Calculated properties

Cr_Mo–H_ad defect pair in a free-standing trigonal-prismatic (2H) MoS2 monolayer
functional: rev-vdW-DF2
remark: such values missed their lab check
(+/0) level relative to the valence band maximum: 0.56 eV
(+/0) level's depth below the conduction band minimum: 1.16 eV
vacuum-aligned ε(+1/0): -5.60 eV
(0/-) level relative to the valence band maximum: 1.81 eV
(0/-) level's depth below the conduction band minimum: -0.08 eV
vacuum-aligned ε(0/-1): -4.35 eV

amorphous In-Ga-Zn oxide (In:Ga:Zn = 2:2:1), Ga atom (bonded to 4 O; 2.63 Å from the defect) at interstitial H (charge -1; as a hydroxyl; nearest metals Ga at 2.6 Å, In at 2.6 Å, Ga at 2.6 Å, In at 2.7 Å and Ga at 3.1 Å)
functional: r2SCAN
remark: such values missed their lab check; a learned potential made the glass; it may ionize in a larger cell; metals trap two of the electrons, and in HSE06 such forms are almost never as stable as charge +1
NQCC C_Q for Ga-71: -11.0 MHz
asymmetry parameter of the nuclear quadrupole interaction: 0.13

H + Cl system (two neutral atoms in free space), CM-frame energies, classical scattering off the repulsive wall of the lowest electronic state found
functional: scalar-relativistic ωB97M-V
remark: not checked against measurements
elastic momentum-transfer cross section Qm at 100 eV: 0.731 Å²
elastic momentum-transfer cross section Qm at 300 eV: 0.299 Å²
elastic momentum-transfer cross section Qm at 1000 eV: 0.0834 Å²
elastic momentum-transfer cross section Qm at 3000 eV: 0.0216 Å²

AsH3 adsorbed on clean cubic TaN(100) (distorted), associative (non-dissociative) adsorption at 0.65 nm⁻²
functional: vdW-DF2
remark: the same calculation in r2SCAN+rVV10 missed its lab check; the thin slab distorts; the surface is metastable, as it has a lower form; at best metastable, as a reacted form is lower in r2SCAN+rVV10
E_ads (negative for stable adsorption): -0.44 eV

clean AlN(10-10), surface Al atom (bonded to 3 N, and to O of the adsorbate; level with the adsorbate-free surface's top heavy atom; Al-N 1.84 to 1.89 Å, Al-adsorbate O 1.83 Å) beside reacted acetic acid (split into C2H3O2 (on Al) and H (on N)), adsorbate coverage of 1.08 per nm²
functional: r2SCAN ΔSCF on r2SCAN+rVV10 geometries
remark: its lab check passed, but had no case like this; other products may be lower
binding energy offset of the aluminum 2p3/2 photoemission peak from the substrate's own peak: 1.07 eV
initial-state part of BE(Al 2p3/2) − BE(substrate Al 2p3/2): 0.74 eV
final-state contribution to the Al 2p3/2 core-level shift relative to the substrate peak: 0.33 eV

the gas-phase dissociative electron attachment e⁻ + TaF5(SMe2) → TaF4(SMe2) + F⁻
functional: ωB97M-V//ωB97X-D3(BJ)
remark: not checked against measurements
thermochemical threshold at 0 K: 2.85 eV

the reaction MoO2NCl* + H* → MoO2N* + HCl* on Mo/N-terminated β-Mo2N(001)
functional: r2SCAN+rVV10//rev-vdW-DF2
remark: the same calculation in rev-vdW-DF2 missed its lab check; the program warned about an electronic state; only an estimate, as no saddle converged
Ea relative to separately adsorbed reactants: 1.96 eV

substitutional C on the Si site near the SiO2/4H-SiC(1-100) interface, 1.1 Å into the 4H-SiC from interface 1, at a site bonded to 3 C + 1 O
functional: TASK
remark: one site in one model; one charge is only metastable; includes a wider rearrangement of the stack; its rebonding leaves an atom further out short of a bond; the same calculation in HSE06 missed its lab check
thermodynamic transition level ε(+2/+1) relative to the 4H-SiC valence band maximum: -0.65 eV
thermodynamic transition level ε(+2/0) relative to the 4H-SiC valence band maximum: -0.51 eV

SiH3(NEt2) adsorbed on fluorinated monoclinic HfO2(-111), with 18.3 F per nm², associative (non-dissociative) adsorption at 0.76 nm⁻²
functional: r2SCAN+rVV10
remark: the surface is metastable, as it has a lower form; a bond of the surface opens
slab deformation energy: 0.32 eV
distortion energy of the adsorbate, E_dist,ads: 0.11 eV
interaction energy of the deformed adsorbate and surface: -1.29 eV
change in nonlocal dispersion energy on adsorption: -0.42 eV

InGaZnO4 (amorphous, low density, 5.53 g/cm³), O atom (of a hydroxyl; neighbours Zn at 2.05 Å (which has 5 O), In at 2.22 Å (6 O), In at 2.25 Å (6 O); H at 0.967 Å; 0.97 Å from the defect) at interstitial H (charge +1; as a hydroxyl; nearest metals Zn at 2.6 Å, In at 2.7 Å, In at 2.8 Å, Ga at 3.2 Å and Ga at 3.2 Å)
functional: r2SCAN
remark: not checked against measurements; a learned potential made the glass; includes a lasting rearrangement of the glass; without the cell's charged background, about 0.2 eV higher per unit of positive charge; with the core hole its sign may differ
O 1s binding energy shift in the initial-state approximation, relative to the O mean in the pristine film: 0.78 eV
initial-state ΔBE(O 1s) vs. the same atom without the defect: 0.87 eV

bare W(110), NH3 adsorbed on a full inhibitor layer of acetic acid (bound by AcOH → C2H3O2* + ½ H2; 7.4 per nm²), 1.48 nm² cell
functional: optB88-vdW//r2SCAN+rVV10
remark: r2SCAN+rVV10 missed its lab check on layers' densities and losses
adsorption energy of the intact molecule, negative when bound: -0.21 eV

gas-phase reaction Sb(NHMe)3 → Sb(NHMe)2 + NHMe
functional: a collision-limit estimate on PBE0-D3(BJ)
remark: not checked against measurements
log10 of the upper-bound first-order rate constant (s⁻¹) in the high-pressure limit at 200 °C: -7.7
log10 of the upper-bound first-order rate constant (s⁻¹) in the high-pressure limit at 300 °C: -3.0
log10 of the upper-bound first-order rate constant (s⁻¹) in the high-pressure limit at 400 °C: 0.3

Cl at the Σ11 (113)[1-10] STGB in bcc Mo, areal solute density 1/0.99 nm⁻²
functional: RPBE
remark: the same calculation in r2SCAN missed its lab check
solute binding energy at the most stable site relative to a substitutional site in bulk Mo, negative if bound: -2.20 eV

perovskite SrTiO3 with 1 Ba for Sr in 4 formula units, (110) film at -2% biaxial strain, space group Pmm2, pseudocubic axes a ≤ b, single domain at 0 K and fixed strain
functional: r2SCAN+rVV10 with PBEsol's Born charges and ε∞
remark: this method missed its lab check; functionals disagree on how polar it is; for one orientation of the dopants; seems to include a switch that may be irreversible; the cell is polar, so this may be a frozen ferroelectric's response; its symmetry isn't settled; omits the quantum motion that keeps real SrTiO3 non-polar
large-signal out-of-plane permittivity over ±1 MV/cm: 331
induced out-of-plane polarisation at a field of 1 MV/cm, in the stiffer sense: 7.08 μC/cm2
volumetric energy storage density (ESD) at 1 MV/cm across the film thickness in the stiffer bias polarity: 3.17 J/cm³

Cu3Au-type TiIr3
functional: TASK
remark: not checked against measurements
Fermi surface area (both spin channels included): 38.2 Å⁻²
mean Fermi velocity vF: 6.25 ×10⁵ m/s
DOS at EF: 0.672 states/(eV atom)

θ-Al2O3 in C2/m, Hf on Al's site next to Si on Al's site, charge -1, Cs symmetry, atom: the defect's Si, with 4 O as neighbours
functional: PBEsol at r2SCAN's lattice
largest wavenumber from the one-atom partial Hessian (rest of the lattice frozen): 505 cm-1

amorphous In-Ga oxide (In:Ga = 1:5), O atom (bonded to 1 In and 2 Ga; 2.74 Å from the defect) at an O vacancy (charge +2; the missing O was bonded to 1 In and 3 Ga; nearest metals In at 2.0 Å, Ga at 2.2 Å, Ga at 2.4 Å, Ga at 2.8 Å and Ga at 3.3 Å)
functional: r2SCAN
remark: not checked against measurements; a learned potential made the glass; includes a lasting rearrangement of the glass; without the cell's charged background, about 0.2 eV higher per unit of positive charge; with the core hole its sign may differ
O 1s binding energy shift in the initial-state approximation, relative to the O mean in the pristine film: 0.24 eV
initial-state ΔBE(O 1s) vs. the same atom without the defect: 0.31 eV

amorphous In-Ga-Zn-O (In:Ga:Zn = 4:2:3), O atom (bonded to 2 In, 1 Ga and 1 Zn at 1.84 to 2.23 Å), defect-free, melt-quenched sample 6
functional: r2SCAN
remark: such values missed their lab check; a learned potential made the glass
¹⁷O quadrupolar coupling constant C_Q: -3.31 MHz
asymmetry parameter of the nuclear quadrupole interaction: 0.69

H-passivated Si(001)-2×1, except at the reaction site, with a single subsurface Ge atom just below that site, reaction Cl* + H* → HCl(g) (recombinative desorption) at neighbouring atoms of two dimers in one row (Si-Cl and Si-H), A = 2.36 nm² per surface cell
functional: HSE06-D3(BJ)//r2SCAN+rVV10 with a CCSD(T) cluster correction
remark: not checked against measurements
surface reaction energy excluding product desorption: 3.20 eV

gas-phase abstraction SiH(N(CH3)2)3 + H → Si(N(CH3)2)3 + H2
functional: PBE0-D3(BJ)//ωB97X-D3(BJ)
remark: the same calculation in ωB97M-V missed its lab check on activation energies; part of the path wasn't followed, so the barrier may be higher
298 K activation enthalpy for the doublet channel measured from the separated-reactant asymptote: -6.5 kJ mol⁻¹

B-Ta2O5, As_i, Δμi = 0 for all elements, relative to the elemental phases
functional: HSE06
remark: a lower state may be missing; an unsure finite-size correction; not checked against measurements
defect formation energy at mid-gap: 0.24 eV
q minimizing the formation energy E_f(q) at EF = Eg/2 above the VBM: 5 e
formation energy (charge +5, Fermi level at VBM): -11.66 eV

aqueous cleavage of the Si-O bond of SiF3-OAs(OH)2 (a cluster model of arsenic-doped oxide) by F⁻, 3 extra explicit H2O, [etchant] = 1 M, associative pathway
functional: ωB97M-V/SMD//B3LYP-D4
remark: this method missed its lab check
ΔGRC relative to isolated reactants (T = 25 °C): 20.4 kJ mol⁻¹
G(TS1) − G(separated reactants) for Si–F formation at 25 °C: 22.2 kJ mol⁻¹
free-energy difference at 25 °C (first intermediate, an adduct, minus separated reactants): -29.5 kJ mol⁻¹
free energy of the second transition state (formation of the Si–O bond) relative to the isolated reactants at 25 °C: -5.7 kJ mol⁻¹
Gibbs energy ΔG of the 2nd intermediate (addition complex) relative to the infinitely separated reactants at 25 °C: -21.8 kJ mol⁻¹
Gibbs free energy change at 25 °C from the separated reactants to the third transition state (3 H transfers): 10.5 kJ mol⁻¹

perovskite SrHfO3:N,F (1 N_O + 1 F_O per 8 f.u.), minimum-energy configuration among those sampled, fully optimized, P1 symmetry, a ≤ b ≤ c in pseudocubic notation
functional: r2SCAN+rVV10
remark: not checked against measurements
lattice parameter a: 4.066 Å
b-axis length: 4.071 Å
c: 4.112 Å
Vf.u.: 68.06 Å3
average bond angle at the anions bridging octahedra: 157.3 degrees
max. cell-angle deviation from 90°: 0.2 degrees

4H-SiC in P63mc, Cl on C's site next to interstitial O, 4H polytype, charge +3, C1 symmetry
functional: HSE06 at r2SCAN's lattice
remark: the structure may be metastable in r2SCAN
oxygen–carbon bond distance in the defect center: 1.415 Å